{"formula": "orthorhombic CoPTe", "sg": "Pbca, No. 61", "xc": "SevenNet-0 (machine-learned potential)", "elastic Debye temperature [K]": 275.4}
{"formula": "Ca3Pd2Au", "sg": "Cmmm", "xc": "PBEsol", "elastic Debye temperature [K]": 236.1}
{"formula": "monoclinic SrMg5Se6", "sg": "C2/m, No. 12", "xc": "PET-OMAD-S+D3(BJ) (machine-learned potential)", "elastic Debye temperature [K]": 358.1}
{"formula": "orthorhombic Y2CuTe", "sg": "Cmcm, No. 63", "xc": "PBEsol", "elastic Debye temperature [K]": 264.4}
{"formula": "monoclinic ordered In0.2Ga0.2Al0.6Sb", "sg": "Cm, No. 8", "xc": "PET-OMat-S+D3(BJ) (machine-learned potential)", "elastic Debye temperature [K]": 246.5}
{"formula": "monoclinic PbCdSn2S4", "sg": "C2/m, No. 12", "xc": "PBEsol", "elastic Debye temperature [K]": 238.6}
{"formula": "CsAgTeS3", "sg": "P21/c", "xc": "PBEsol", "elastic Debye temperature [K]": 167.2}
{"formula": "Mn2Ti3O8", "sg": "C2/m", "xc": "MACE-MPA-0 (machine-learned potential)", "remark": "not the ground state", "elastic Debye temperature [K]": 485.4}